First-principles data

According to r2SCAN+rVV10, a TiO$_2$/ZrO$_2$ superlattice (anatase structure, (001) orientation) (2 and 1 cation planes in turn, stress-free, space group C2/c) (remark: not checked against measurements) has an ECN of Zr of 5.7, a Δr$_{max}$(Zr) from the ideal site of 0.01 Å and a Δr$_{max}$(O) from the ideal site of 0.18 Å.